{"compound": "SiI₄ adsorbate on a clean TiSi₂(001) substrate (C54 phase)", "system": "not dissociated, surface concentration 0.64E14 cm-2", "method": "optB88-vdW", "remark": "partly dissociated, with a bond stretched by over 18%; the thin slab distorts; the surface is metastable, as it has a lower form; at best metastable, as a reacted form is lower in r2SCAN+rVV10; a bond of the surface opens", "min. d(I–Ti), adsorbate I to surface Ti [angstrom]": 2.75}
{"compound": "EtI adsorbed on bare TiN(100)", "system": "not dissociated, surface concentration 0.86E14 cm-2", "method": "r2SCAN+rVV10", "min. d(I–Ti), adsorbate I to surface Ti [angstrom]": 3.07, "largest I-C bond length change upon adsorption [angstrom]": 0.016, "largest C-H bond length change upon adsorption [angstrom]": 0.006, "largest adsorption-induced change in C-C bond length [angstrom]": -0.002}
{"compound": "Si/Ti-terminated Ti₅Si₃(0001) with adsorbed SiFI₃", "method": "rev-vdW-DF2", "remark": "some starts fell apart, so it may be short-lived", "minimum bond length from adsorbed-species iodine to surface titanium [angstrom]": 2.81, "r(F–Si) within the adsorbate [angstrom]": 1.62, "r(Si–I) within the adsorbate [angstrom]": 2.66}
{"compound": "SiI₃(ads) on TiSi(210) (Si-term., b < c < a)", "method": "rev-vdW-DF2", "remark": "an adsorbate has partly split; some starts fell apart, so it may be short-lived", "minimum bond length from adsorbed-species iodine to surface titanium [angstrom]": 2.74, "d_min(Si_ads-Si_surf) [angstrom]": 2.41, "maximum I–Si bond distance in the adsorbate [angstrom]": 2.97}